Simulation summary

Formula	Space group	Method	Result
Ti2Pd3Au6	C2/m	r2SCAN	shortest Ti–Pd bond length 2.75 Å; shortest Ti–Au bond length 2.78 Å; shortest Pd–Au bond length 2.79 Å; dNN(Au–Au) 2.80 Å
Cu2Mg2(PO4)2(OH)2·5H2O	C2/c	HSE06	computed electronic band gap 4.4 eV
WAmO4	C2/c	r2SCAN+U	volume 13 A^3/atom
La2TeO5	P2_1/c	r2SCAN	hole effective mass at 10° from [101] 1.0 m_0; b-axis hole mass mh,b 5.2 m_0; hole effective mass at 12° from [10−1] 15 m_0
Al2ZnIr2FeZr3	Amm2	r2SCAN	average QTAIM atomic volume of Zr 13.6 Å3; average QTAIM atomic volume of Fe 21.5 Å3; average QTAIM atomic volume of Ir 26.7 Å3; average QTAIM atomic volume of Zn 15.7 Å3; average QTAIM atomic volume of Al 10.1 Å3
CuNi6B2	Immm	r2SCAN	ε2^inter(0.5 eV) 126; ε2^inter(0.75 eV) 73; ε2^inter(1 eV) 51; ε2^inter(1.25 eV) 43; ε2^inter(1.5 eV) 32; ε2^inter(2 eV) 21
Sr2EuAs2O8	R-3m	r2SCAN	ε2^inter(0.5 eV) 0.03; ε2^inter(0.75 eV) 0.02; ε2^inter(1 eV) 0.02; ε2^inter(1.25 eV) 0.04; ε2^inter(1.5 eV) 0.17; ε2^inter(2 eV) 0.27
Fe2ZnK3F9	C2	r2SCAN+U	shortest Fe–F bond length 1.99 Å; shortest Zn–F bond length 2.01 Å; shortest K–F bond length 2.83 Å
Os3YRb2O12	R-3m	r2SCAN	shortest Os–O bond length 1.85 Å; shortest Y–O bond length 2.24 Å; shortest Rb–O bond length 3.19 Å
BaLi2SiO4	P6_3cm	r2SCAN	me* 0.51 m_0
C18H12N6NiS4	P-1	r2SCAN+rVV10 shifted to the HSE06 gap	static index of refraction (electronic only) 2.01; optical dielectric constant 4.04; refractive index at 589 nm 2.50; birefringence in the long-wavelength limit 0.405; double refraction for 589 nm light 1.055; photon energy hν at the 1 per micron onset of direct absorption 2.12 eV
GaNa2KO3	Pnma	r2SCAN shifted to the HSE06 gap	index of refraction along a at a wavelength of 589 nm 1.67; index of refraction for b-polarized light (589 nm) 1.68; refractive index at 589 nm for light polarized along c 1.69